Simulation summary

Calculations on the W2Nb(100) surface [Fmmm] (d_slab = 6.4 Å) with PBE yield a density of states within about 0.2 eV of the Fermi level of 1.221 states/eV per atom. With PBEsol, we obtain for the (11-20) surface of Ni2AsSb [P-6m2] (7.5 Å film) a density of states within about 0.2 eV of the Fermi level of 0.595 states/eV per atom. With PBE, we obtain for a (100) film of TiTaSi2 (roughly 10 angstroms thick, using the ordered phase's crystallographic axes, outermost titanium atoms replaced by zirconium) a density of states within about 0.2 eV of the Fermi level of 0.563 states/eV per atom. With PBEsol, we obtain for RuWAl [P3m1] a density of states within about 0.2 eV of the Fermi level of 0.750 states/eV per atom and a mean Fermi velocity of 3.921 10⁵ m/s. With rVV10, we obtain for a sheet of 2H-NbS2 (4 ML) a density of states within about 0.2 eV of the Fermi level of 0.956 states/eV per atom. With PBE, we obtain for the ordered NiGe0.5Si0.5(110) surface [Pmm2] (d_slab = 6.9 Å) a density of states within about 0.2 eV of the Fermi level of 0.370 states/eV per atom. Calculations on WGeSi [Cmcm] with WC yield a density of states within about 0.2 eV of the Fermi level of 0.181 states/eV per atom. Calculations on Hf2NbTi2C5 [Imm2] with PBEsol yield a density of states within about 0.2 eV of the Fermi level of 0.220 states/eV per atom.